crystal & case & functional & remark & bond cleavage energy at 0 K [eV] \\
\hline
the gas-phase dissociation Ti(C5Me5)(OMe)2 → Ti(C5Me5)(OMe) + OCH3 & - & PBE0-D3(BJ)//ωB97X-D3(BJ) & not checked against measurements & 4.32 \\
gas-phase dissociation AlMe(NiPr2) → AlMe + NiPr2 & - & PBE0-D3(BJ)//ωB97X-D3(BJ) & not checked against measurements & 2.34 \\
I atom loss from gaseous AsHI to form AsH & - & ωB97M-V//ωB97X-D3(BJ) & not checked against measurements & 1.97 \\
the gas-phase dissociation WClBr4 → WClBr3 + Br & - & ωB97M-V//ωB97X-D3(BJ) & not checked against measurements & 1.84 \\
Cl atom loss from gaseous WH₂Cl₂ to form WH₂Cl & - & ωB97M-V//ωB97X-D3(BJ) & not checked against measurements & 4.46 \\
the gas-phase dissociation ClO3 → ClO2 + O & - & r²SCAN-D4//ωB97X-D3(BJ) & not checked against measurements & 1.85 \\
F atom loss from gaseous SiFI₂ to form SiI₂ & - & B2GP-PLYP-D3(BJ)//ωB97X-D3(BJ) & not checked against measurements & 4.70 \\
H atom loss from gaseous AlH₃ to form AlH₂ & - & ωB97M-V//ωB97X-D3(BJ) & not checked against measurements & 3.64 \\
gas-phase dissociation InMe → In + CH3 & - & ωB97M-V//ωB97X-D3(BJ) & not checked against measurements & 2.22 \\
gas-phase dissociation 2-C4F6 → CF3CCCF2 + F & parent molecule: hexafluoro-2-butyne & ωB97M-V//ωB97X-D3(BJ) & not checked against measurements & 4.90 \\
cleavage of the Mo(PF₃)₃–PF₃ bond in gas-phase Mo(PF₃)₄ & - & ωB97M-V//ωB97X-D3(BJ) & not checked against measurements & 1.44 \\
gas-phase dissociation MoCp2(NH2) → MoCp2 + NH2 & - & ωB97M-V//ωB97X-D3(BJ) & not checked against measurements & 2.33 \\